Task: estimate the vdW-DF-cx result for GeSe2 (Ibam) (on the lattice of SiSe2).
Answer: calculated lowest direct bandgap 0.569 eV
When unstrained GeSe2 (P21/c) is measured, the band gap is 2.5 eV (crystalline).

Q: What does GW (G0W0@PBE) give for In2AlSb3 (P3m1)?
A: The calculated lowest direct bandgap is 0.699 eV.